Computed values

When the reaction Si(CH3)(OC(CH3)(CHC(CH3)(O)))* → acac* + SiCH3* on Ir(111) (acac: acetylacetonate) is calculated with r²SCAN+rVV10//rev-vdW-DF2 (remark: the same calculation in rev-vdW-DF2 missed its lab check), the activation barrier from the adsorbed reactant is 0.64 eV.
When the reaction Ru(EtCp)(dmpd) → Ru(EtCp)* + dmpd* (Ru(EtCp)(dmpd) = (2,4-dimethylpentadienyl)(ethylcyclopentadienyl)ruthenium) at a full inhibitor layer of pyridine (bound by pyridine → C5H4N* + ½ H2; 4.5 per nm²), less one molecule per cell, on clean TiN(100) surface (1.78 nm² cell) is calculated with r²SCAN+rVV10 (remark: not checked against measurements; a structure isn't fully relaxed; from a constrained structure, not a true saddle), the transition-state energy (relative to the separated reactants) is 6.54 eV and the shift of the transition-state energy by the inhibitor (inhibited less uninhibited surface, each at its best site) is 6.46 eV.
When surface-bound CNH on PtSi (011) in the b < a < c axis setting, Si-terminated is calculated with rev-vdW-DF2, the shortest bond from adsorbate C to surface Si is 1.82 Å, the C-N bond length within the adsorbate is 1.19 Å and the N-H bond length within the adsorbate is 1.02 Å.
When wurtzite Al0.67Sc0.33N with 12.5% B on the cation sublattice (stress-free, one quasi-random Al26Sc16B6N48 cell, single domain) is calculated with GGA-PBEsol (remark: the same calculation in r2SCAN+rVV10 missed its lab check), the piezoelectric constant d33 is 34.3 pm/V, the piezoelectric constant d31 is -11.7 pm/V, the piezoelectric constant d15 is -2.6 pm/V and the piezoelectric constant d33,f of a clamped film (along c) is 16.34 pm/V.
When TiO2 (anatase, 24 f.u.) with 2 of the Ti sites occupied by Al and 1 of the O sites vacant (lowest arrangement found, stress-free, space group P2/m, the ideal anatase cell's axes a ≤ b) is calculated with GGA-PBEsol (remark: not checked against measurements), the lattice constant a is 3.737 Å, the lattice constant b is 3.799 Å, the lattice constant c is 9.598 Å, the volume per formula unit is 34.07 Å³ and the largest deviation of a cell angle from 90° is 0.3 degrees.
When the H3PO4-facilitated splitting of the Si–N linkage of Si(NH2)2(OH)-N(SiH3)2 (a molecular model of silicon nitride) by water in aqueous media (3 further explicit waters, etchant at 1 mol/L, an alternative to the lowest path found, associative path) is calculated with ωB97M-V/SMD//B3LYP-D4 (remark: this method missed its lab check; ωB97M-V's Si-N barriers are far below those from measured etch rates), the Gibbs energy barrier at 25 °C (largest rise from the reactants or any minimum reached first) is 81.5 kJ/mol.
We ran harmonic transition-state theory on RPBE//rev-vdW-DF2 on the loss of one H atom from adsorbed CH3C(C)C(CH2)CH3 to the Ru(10-15) surface, leaving CH3C(CH2)C(C)CH2* and H* and found that its log10 of the forward rate constant in s⁻¹ (200 °C) is 12.3, its log10 of the forward rate constant in s⁻¹ (300 °C) is 12.4, its log10 of the forward rate constant in s⁻¹ (400 °C) is 12.4 and its log10 of the backward rate constant in s⁻¹ (300 °C, per site at unit coverages) is 7.9.
We ran optB88-vdW//rev-vdW-DF2 on CH3N(CH3)CH2C(CH3)O adsorbed on Cu(111) (remark: the same calculation in rev-vdW-DF2 missed its lab check on binding energies) and found that its harmonic free energy of adsorption at 10 Pa (200 °C) is 0.39 eV, its harmonic free energy of adsorption at 10 Pa (300 °C) is 0.67 eV and its harmonic free energy of adsorption at 10 Pa (400 °C) is 0.94 eV.
We ran HSE06 (relaxed in HSE06) on the N_O defect in a-In-Ga-Zn-O with a cation ratio of In:Ga:Zn = 2:1:2 (at an O site originally bonded to Ga at 1.82 Å, In at 2.17 Å, In at 2.27 Å, In at 2.31 Å, Fermi level at the conduction band minimum, against ½N2 and ½O2) (remark: a learned potential made the glass; not checked against measurements, and a related check on crystals missed; one site in one model) and found that its formation energy (charge 0) is 4.74 eV and its formation energy (charge -1) is 3.42 eV.
When the vacancy–vacancy complex (V(Ga)–V(N)) in wurtzite GaN (charge +1, spin 1/2, about C1 symmetry) is calculated with HSE06, the net spin on all the Ga atoms is -0.01 electrons and the net spin on all the N atoms is 1.01 electrons.
We ran r²SCAN+rVV10 on a short-circuited capacitor of tetragonal P4mm KNbO3(001) with VN(001) electrodes (17 cation planes thick, ending in NbO2, rock-salt VN strained to fit the film, abrupt single-domain model) (remark: not checked against measurements; sensitive to the k-mesh; carriers spilled into the film in r2SCAN+rVV10, so barriers and fields reflect a pinned band edge, not the interface) and found that its electric displacement field in the film's middle is 35.3 μC/cm².
When a La dopant on a Zr site (La(Zr)) in ordered Hf0.5Zr0.5O2 (Pc) (polar orthorhombic phase, Hf and Zr in alternate (001) planes, charge 0, spin 1/2, about C1 symmetry, nucleus: O with 1 Zr at 2.12 Å, 2 Hf at 2.13 to 2.24 Å and 1 La at 2.44 Å, 4.67 Å from the atom with the most spin) is calculated with HSE06 (remark: a lower, rearranged state exists), the isotropic ¹⁷O hyperfine coupling a is -3.67 MHz, the axial ¹⁷O hyperfine coupling b (A∥ = a + 2b) is -2.70 MHz, the quadrupole coupling eQVzz/h of ¹⁷O is -1.60 MHz, the field-gradient asymmetry η is 0.75, the net spin on the atom (in its Voronoi cell) is 0.015 electrons and the net s spin on the atom (in its PAW sphere) is 0.001 electrons.